{"compound": "Ag1 Cu1 Li1", "space_group": "P3m1, #156", "system": "keeping the PdAgCu lattice", "method": "DFT (LDA)", "DOS within ~0.2 eV of E_F [states/eV per atom]": 0.281, "Fermi-surface average of v_F [10⁵ m/s]": 10.26}
{"compound": "Au2 Mg1 Sn1 Zn1", "space_group": "P3m1, #156", "system": "keeping the MgAu2ZnAl lattice", "method": "AM05", "DOS within ~0.2 eV of E_F [states/eV per atom]": 0.179}
{"compound": "Ga1 Hf2 Zn3", "space_group": "Pmm2, #25", "method": "r2SCAN+SOC", "DOS within ~0.2 eV of E_F [states/eV per atom]": 0.406}
{"compound": "Cd1 Rh1", "space_group": "P213, #198", "method": "HSE03", "DOS within ~0.2 eV of E_F [states/eV per atom]": 0.712}